Calculated properties

Crystal  Space group  Functional  Mass per unit volume [g/cm³]  Energy relative to competing phases [meV atom⁻¹]  Atomisation energy per atom [eV atom⁻¹]  DOS at the Fermi level [per eV per atom]
ordered Zr0.5Ti2.5N2  C2/m  DFT-r2SCAN  5.39  85  6.41  0.50
Nb2Ti3Ge3  P63/mcm  r2SCAN+rVV10  6.83  51  5.72  0.65
Ti2Na2Sb2O  I4/mmm  r2SCAN+rVV10  4.71  -42  4.20  0.14
CrB-type LaGa  Cmcm  DFT-r2SCAN  6.17  -14  4.08  0.65